LaSi2 (space group I4_1/amd) (fixed YSi2 cell) was studied in r2SCAN+D3(BJ), where its electronic density of states near the Fermi level (within about 0.2 eV) equals 0.435 states/eV per atom. Within r²SCAN, Ni3Au2AgSb2 (space group Amm2) is found to have a theoretical bandgap of 0.00 eV. Within MACE-MPA-0 (machine-learned potential), Pb2Rb3CsSb4 (space group Amm2) is found to have an average volume per atom of 45.8 Å3/atom. Within PBEsol, Bi2Ca4O (space group I4/mmm) is found to have an average volume per atom of 25.8 Å3/atom.